PBEsol ΔSCF on r2SCAN geometries gives a substitutional N impurity paired with interstitial O in silicon (Si) (charge +1, atom: N with 4 Si at 1.93 to 2.08 Å, part of the defect) (remark: such values missed their lab check; one k-point can split like atoms by about 0.3 eV; less sure, as charge may have moved towards the hole) a N 1s core-level shift with respect to N_Si in the -1 charge state of 1.88 eV. DFT-r2SCAN predicts that Al-terminated θ-CuAl2(110) with a flat, clean surface (as-cut spacing of 0.77 Å from the top layer to the (Cu) layer below, primitive surface cell) (remark: not checked against measurements) has an interband reflection fraction for electrons of 0.17. transition-state theory on RPBE//r2SCAN+rVV10 predicts that the etch step HBr(g) → Br (on 1 Co and 1 Si) + H (on 1 Co and 1 Si) (HBr breaking its H-Br bond) on bare CoSi2(111), ending in a Si-Co-Si trilayer (1.10 nm² cell) (remark: not checked against measurements) has a log10 of the pseudo-first-order rate constant in s⁻¹ per free site, from the gas at 1 Torr and 250 °C of 0.4 and a log10 of the pseudo-first-order rate constant in s⁻¹ per free site, from the gas at 1 Torr and 600 °C of 1.6. DFT-r2SCAN gives an In atom (bonded to 5 O; 2.50 Å from the defect) at interstitial H (charge -1; as H on metal; nearest metals Zn at 1.7 Å, Zn at 1.7 Å, In at 2.5 Å, Ga at 3.0 Å and Zn at 3.2 Å) in amorphous In-Ga-Zn-O (In:Ga:Zn = 2:1:1) (remark: not checked against measurements; a learned potential made the glass; usually not the lowest form at this charge; without the cell's charged background, about 0.2 eV higher per unit of positive charge; with the core hole its sign may differ) an initial-state In 1s binding energy relative to the average for indium in the defect-free film of -0.37 eV and an initial-state contribution to the In 1s binding energy shift, referenced to the same atom with no defect present of -0.14 eV. r2SCAN+rVV10 predicts that a shorted capacitor of wurtzite GaN (0001) between Nb-ended NbN(111) electrodes (8 cation planes thick, rock-salt NbN strained to fit the film, single domain) (remark: not checked against measurements; an interface reacted; a band edge is near the Fermi level in r2SCAN+rVV10, so carriers may spill into the film) has an out-of-plane polarisation at the film centre normalised to the bulk value of 99 %. CCSD(T) with measured sublimation enthalpies predicts that the reaction Ir(CH2CHCH2)3(g) + 9/2 N2H4(g) → Ir(s) + 9 HCN(g) + 12 H2(g) has a heat of reaction at 298 K (ΔH) of 5.34 eV. r2SCAN-D4//ωB97X-D3(BJ) predicts that the gas-phase ion-pair formation e⁻ + GeCl2(OH) → GeCl2⁺ + OH⁻ + e⁻ (remark: not checked against measurements) has a thermodynamic threshold (T = 0 K) of 10.68 eV. r2SCAN with semicore states predicts that a Ga atom (bonded to 4 O at 1.83 to 1.91 Å) (the lower in coupling of 2 such) in amorphous In-Ga-Zn-O (In:Ga:Zn = 1:2:1) (non-defective cell, melt-quench realization 3) (remark: such values missed their lab check; a learned potential made the glass) has a ⁷¹Ga QCC (C_Q) of 20.7 MHz. harmonic transition-state theory on rev-vdW-DF2 gives the reaction RhH* + H* → Rh* + H2* on Si-terminated MnP-type RhSi(011) (axes b < a < c) (remark: this method missed its lab check on barriers; the saddle is only one stage's, and another may be higher; DFT didn't follow the whole path) a log10 k_fwd (s⁻¹ per site, unit coverages) at 200 °C of 3.0, a log10 k_fwd (s⁻¹ per site, unit coverages) at 300 °C of 4.9, a log10 k_fwd (s⁻¹ per site, unit coverages) at 400 °C of 6.2 and a log10 of the site-normalized backward rate constant in s⁻¹ at unit coverages, 300 °C of 7.9. HSE06 on r2SCAN geometries predicts that an O atom (bonded to 1 In, 1 Ga and 1 Zn; to 1 In, 1 Ga and 2 Zn without the defect; 3.37 Å from the defect) at an O vacancy holding two H (charge +2; as one H on metal and a hydroxyl; the missing O was bonded to 2 In and 1 Ga; nearest metals Ga at 1.8 Å, In at 2.3 Å, In at 2.4 Å, Ga at 3.2 Å and In at 3.4 Å) in InGaZnO4 in a low-density amorphous state at 5.24 g/cm³ (remark: such values missed their lab check; a learned potential made the glass) has a ¹⁷O C_Q of 3.84 MHz. PBE0-D3(BJ) on r2SCAN+rVV10 geometries gives one NH3 molecule in amorphous SiCN:H dielectric whose H atomic fraction is 39% (represented by Si36N22C28H54) (remark: not checked against measurements; the glass is a bond-switching model; in some cells a lower path may be missing) a median permeation barrier over 5 cells (highest point on the lowest-barrier path through the glass, relative to the free gas) of 0.17 eV and a median of ETS − E_min for diffusion over 5 cells (TS: highest point of the easiest path through the glass, min: lowest-energy site) of 0.86 eV. r2SCAN+rVV10 on rescaled PBEsol geometries predicts that adsorbed atomic H on the (111) surface of Cu (Fm-3m) (unreconstructed, with the A step (close-packed, with a square microfacet), on the vicinal (557) surface with terraces 12.4 Å wide, one H per 7.6 Å of step, with H at the step, in an hcp hollow, bonded to 2 Cu of the step's edge and 1 Cu of the terrace) (remark: not checked against measurements) has an energy relative to the most stable terrace site of -0.08 eV. scalar-relativistic r2SCAN predicts that an isolated neutral Kr–Bi atom pair (spin-polarized (unrestricted), lowest state found) has a number of excess majority-spin electrons at a distance of 2.4 Å of 1, a number of excess majority-spin electrons at a distance of 2.6 Å of 3, a number of excess majority-spin electrons at a distance of 2.8 Å of 3, a number of excess majority-spin electrons at a distance of 3 Å of 3, a number of excess majority-spin electrons at a distance of 3.25 Å of 3 and a number of excess majority-spin electrons at a distance of 3.5 Å of 3. r2SCAN+rVV10//rev-vdW-DF2 gives the MoOCl2 adsorbate on the mixed molybdenum/nitrogen termination of beta-Mo2N(001) (remark: the same calculation in rev-vdW-DF2 missed its lab check; some starts fell apart, so it may be short-lived) an E_ads (negative if bound) of -5.20 eV and a formation energy (reference phases: Mo(s), HCl(g), H2O(g), H2(g)) of -4.24 eV. a collision-limit estimate on CCSD(T)//PBE0-D3(BJ) with Lindemann falloff gives the gas-phase reaction CH3C(O)NCH2 → CH3CO + CH2N (remark: not checked against measurements) a log10 of an upper bound on the rate constant in s⁻¹ at 300 °C, in 100 Pa of N2 of -9.0. DFT-HSE06 gives Cu on Zn's site next to interstitial H in wurtzite ZnO (P63mc) (in its lowest form at each charge) (remark: not checked against measurements) a relaxation volume of the defect with charge +1, electron chemical potential at the VBM of 8.1 Å3, a V_rel (q = +1, EF = CBM) of 10.7 Å3, a dE_f/dε_∥ ((001) biaxial strain, tension positive, charge state +1, EF = E_VBM) of -152 meV/%, a rate of change of the formation energy with uniaxial-stress tensile strain along [100], q = +1, Fermi energy at the valence band edge, lowest value over orientations of -44 meV/% and a max ∂E_form/∂ε for [100] uniaxial stress, tension positive, maximum taken over orientations, charge state q = +1, εF = VBM of -41 meV/%. DLPNO-CCSD(T)/CBS//B3LYP-D4 plus ωB97M-V/SMD solvation with no outer waters predicts that the aqueous equilibrium [MoO3(OH)]⁻ + H2O2 ⇌ [MoO2(O2)(OH)]⁻ + H2O (ligand, in any protonation state: peroxide) (remark: not checked against measurements, and ωB97M-V/SMD's mean absolute error on binding constants is 8.1 log units) has a log K value for the reaction at 25 °C of 4.6. a collision-limit estimate on r2SCAN-D4//PBE0-D3(BJ) with Lindemann falloff gives the gas-phase reaction SiCl3N(C(CH3)(NCH3))(CH3) → SiCl3NC(CH3)(NCH3) + CH3 (remark: not checked against measurements) a log10 of an upper bound on the rate constant in s⁻¹ at 300 °C, in 100 Pa of N2 of -9.4. DFT-r2SCAN predicts that oxygen vacancy near the HfO2/Si(001) interface (0.3 Å into the amorphous HfO2 from interface 1, the upper (001) face of Si against HfO2, total charge 0, reaction: among the atoms of the O vacancy + H2, a step that breaks Si-H, Si-H and O-Hf and forms Si-H and Si-H) (remark: one path at one site in one model; a more direct path may be much lower; not checked against measurements) has a transition-state energy, ETS, with the bare neutral site and H2 in the gas phase as the energy zero of 1.04 eV. r2SCAN with HSE06 band edges predicts that interstitial Si in monoclinic hafnium oxide (remark: a further charge may be stable; a lower state may be missing) has a highest stable charge state of 4 e and a lowest stable defect charge state of 0.00 e. transition-state theory on optB88-vdW//r2SCAN+rVV10 gives the reaction Ru(tmm)(CO)3 → Ru(tmm)(CO)2* + CO (Ru(tmm)(CO)3 = tricarbonyl(trimethylenemethane)ruthenium) at a full inhibitor layer of HCOOH (bound by HCOOH + OH* → CHO2* + H2O; 4.1 per nm²), less one molecule per cell, on a-SiO2 with a surface OH coverage of 4.1 per nm² (1.45 nm² periodic slab, gas held at 10 Pa) (remark: not checked against measurements; one patch of a glass that a learned potential made; the slab has a lower form; with estimated vibrations) a log10 of the net rate per site in s⁻¹ at 150 °C, ignoring competing reactions of -15.2, a log10 of the net rate per site in s⁻¹ at 250 °C, ignoring competing reactions of -12.6 and a log10 of the net rate per site in s⁻¹ at 350 °C, ignoring competing reactions of -10.8. harmonic transition-state theory on r2SCAN+rVV10//rev-vdW-DF2 predicts that the reaction BN* → B* + N* on Si-terminated IrSi(011) (axes b < a < c) (remark: the same calculation in rev-vdW-DF2 missed its lab check on barriers) has a base-10 logarithm of the forward reaction rate constant in s⁻¹ at 200 °C of -18.1, a base-10 logarithm of the forward reaction rate constant in s⁻¹ at 300 °C of -12.6, a base-10 logarithm of the forward reaction rate constant in s⁻¹ at 400 °C of -8.8 and a log10 of the site-normalized backward rate constant in s⁻¹ at unit coverages, 300 °C of 8.9. transition-state theory on HSE06-D3(BJ)//r2SCAN+rVV10 gives RuO4 adsorbed on β-Si3N4(0001) with 6.0 Si-H and 6.0 NH per nm² (1.50 nm² cell) (remark: not checked against measurements; an electron probably moves on adsorption) a molecular desorption activation energy from the local Arrhenius slope at 250 °C of 0.42 eV, a log10 of the molecular desorption rate constant in s⁻¹ at 150 °C of 10.0, a log10 of the molecular desorption rate constant in s⁻¹ at 250 °C of 11.0, a log10 of the molecular desorption rate constant in s⁻¹ at 350 °C of 11.7 and a log10 of the molecular desorption rate constant in s⁻¹ at 450 °C of 12.1. r2SCAN with semicore states gives a Zn atom (bonded to 4 O at 1.92 to 2.07 Å) in amorphous oxide of In and Zn in the atomic ratio 1:5 (non-defective cell, melt-quench realization 2) (remark: such values missed their lab check; a learned potential made the glass) a C_Q(⁶⁷Zn) of 31.5 MHz. DFT (LDA) predicts that a TiO2/HfO2 superlattice (rutile phase, (001) stacking) (7 and 1 cation planes in turn, stress-free, space group Pmna, the ideal rutile cell's axes a ≤ b, single domain at 0 K and fixed strain) (remark: the same calculation in r2SCAN+rVV10 missed its lab check; undoped rutile TiO2 comes out much too soft) has a lowest eigenvalue of ε(0) of 131, a middle eigenvalue of the static dielectric tensor of 160 and a maximum principal static relative permittivity of 231. ωB97M-V/C-PCM//B3LYP-D4 predicts that hydrolytic cleavage of the hafnium–oxygen bond of the HfO2 model compound Hf(OH)3-OHf(OH)3 by H2O in an aqueous medium (hydrolysis pathway, in pure water, 3 extra water molecules treated explicitly) (remark: this method missed its lab check; includes the metal's uptake of water; the metal may hold too few waters; forms with a further bridge, which can be much lower, were left out) has a complexation free energy at 25 °C (reactant complex minus separated reactants) of -156.7 kJ/mol, a G(TS) − ΣG(isolated reactants) for Hf–O bond cleavage at 25 °C of -89.4 kJ/mol and a Gibbs free energy change from the separated reactants to the product complex at 25 °C of -106.4 kJ/mol. r2SCAN+rVV10 gives one Ar atom in Al2SiO5 glass (remark: not checked against measurements; a learned potential made the glass; in some cells counted from a lower form of the glass) an E(host + gas) − E(host) − E(free gas) at the most stable site (median of 5 cells) of 0.27 eV and a ZPE-corrected solution energy at the most stable site (relative to the free gas, negative if bound, median of 5 cells) of 0.29 eV. ωB97M-V//ωB97X-D3(BJ) predicts that dissociative ionization of gaseous Te(SH) by electron impact yielding Te⁺ + SH + 2 e⁻ (remark: not checked against measurements) has a thermodynamic threshold (T = 0 K) of 11.26 eV. PBE0-D3(BJ)//ωB97X-D3(BJ) predicts that the reaction MoCl5(SH)(g) → MoCl4(SH)(g) + Cl(g) (remark: not checked against measurements) has a bond dissociation energy (BDE) at 0 K of 1.07 eV. scalar-relativistic MP2 gives an isolated neutral Sr–Re atom pair (spin-polarized (unrestricted), lowest state found) (remark: unlike r2SCAN's) a number of excess majority-spin electrons at a distance of 2.6 Å of 5. r2SCAN+rVV10 gives the SrIrO3(001)/wz-Al0.67Sc0.33N(0001)/SrIrO3(001) heterostructure in short circuit with SrO electrode termination at both interfaces (8 cation planes thick, ordered alloy with zigzag chains of the rarer cation, cubic perovskite SrIrO3 strained to fit the film, single domain, polarity named as it started, at the interface that the polarization points away from) (remark: not checked against measurements; the electrode is strained by up to 5.1%; the film didn't stay uniform, so its phase and any polarization are only the starting ones; an electrode reconstructed; an interface reacted; the film reconstructed here) an areal density of Al(film)–O(electrode) contacts of 2.4 per nm², a length of the shortest contact between aluminum in the film and oxygen in the electrode of 1.73 Å, a ⟨d⟩ of Al(film)–O(electrode) contacts of 1.74 Å, an areal density of Sc(film)–O(electrode) contacts of 2.4 per nm², a length of the shortest contact between scandium in the film and oxygen in the electrode of 1.89 Å and a ⟨d⟩ of Sc(film)–O(electrode) contacts of 1.91 Å. LAK on r2SCAN geometries gives a Zn atom (bonded to 4 O; 3.73 Å from the defect) at an O vacancy (charge +2; the missing O was bonded to 1 Ga and 3 Zn; nearest metals Zn at 2.3 Å, Zn at 2.4 Å, Ga at 2.7 Å, Zn at 2.7 Å and Zn at 3.2 Å) in amorphous oxide of Ga and Zn in the atomic ratio 1:5 (remark: such values missed their lab check; a learned potential made the glass) a C_Q(⁶⁷Zn) of 15.4 MHz.